DFT results

With HSE06, we obtain for Scᵢ in c-Si (charge +2, spin 1/2, about C3v symmetry, nucleus: Si with 4 Si at 2.36 Å, 4.53 Å from the atom with the most spin, mean of 3 alike) (remark: the isotropic part lacks core polarization) a ²⁹Si principal hyperfine coupling constant (smallest in magnitude) of -18.1 MHz, a ²⁹Si A-tensor principal component of second-largest magnitude of -18.2 MHz and a ²⁹Si A-tensor eigenvalue of greatest magnitude of -19.5 MHz.